Computed values

Formula & Space group & System & Method & Result \\
\hline
MoCoAl10 & R-3 & Ga substituting for Co, 1 in 4 & DFT (LDA) & a-axis lattice constant 4.868 Å; lattice parameter c 25.92 Å; average bond length at the dopant site (12 nearest neighbors) 2.794 Å; volumetric strain based on volume per atom 1.727 % \\
titanium orthosilicate & Cmmm & - & DFT (LDA) & a-axis lattice constant 6.194 Å; unit-cell parameter b 6.242 Å; lattice parameter c 2.770 Å \\